Within PBEsol, monoclinic Zn$_{3}$Sn$_{2}$SiP$_{6}$ in C2 is found to have a formation energy of -0.2 eV/atom.
Within r2SCAN, tetragonal Mg$_{8}$Cu$_{2}$AlZn in P422 is found to have a formation energy of -0.1 eV/atom.
triclinic ordered PtI$_{1.25}$Br$_{0.75}$ in P1 was studied in WC (remark: doubtful: it includes the strain energy of another functional's geometry), where its formation energy equals -0.3 eV/atom.
orthorhombic La$_{3}$BiAs$_{2}$ in Immm was studied in HSE06, where its formation energy equals -1.6 eV/atom.
Within r2SCAN, trigonal SrAl$_{2}$C$_{2}$ in P$\bar{3}$m1 is found to have a formation energy of -0.3 eV/atom.
orthorhombic V$_{5}$Ir in Cmmm was studied in HSE06, where its formation energy equals -0.5 eV/atom.
Within PET-OMat-S (machine-learned potential), orthorhombic Y$_{2}$Sc$_{2}$GaN$_{5}$ in Immm is found to have a formation energy of -1.4 eV/atom.
Within AM05, hexagonal YSeF in P6$_{3}$/mmc is found to have a formation energy of -2.9 eV/atom.
Within r2SCAN, rhombohedral CsYIn$_{2}$Cl$_{6}$ in R3 is found to have a formation energy of -1.9 eV/atom.
Within AM05, orthorhombic ScAl$_{2}$Si in Cmcm is found to have a formation energy of -0.4 eV/atom.
Within r2SCAN, cubic ordered GaSb$_{0.25}$P$_{0.75}$ in P$\bar{4}$3m is found to have a formation energy of -0.4 eV/atom.
Nb2W2RuC5 in P3m1 was studied in PBEsol, where its formation energy equals -0.1 eV/atom.
Within rSCAN, trigonal CsNa$_{2}$I$_{3}$ in P$\bar{3}$m1 is found to have a formation energy of -1.6 eV/atom.
Within PBEsol, Zn5SSe4 in I-4m2 is found to have a formation energy of -0.7 eV/atom.
HfZr2TiO8 in P-42m was studied in MACE-MPA-0 (machine-learned potential), where its formation energy equals -3.5 eV/atom.
triclinic ordered K$_{0.5}$Na$_{0.5}$ICl$_{2}$ in P$\bar{1}$ was studied in r2SCAN, where its formation energy equals -1.2 eV/atom.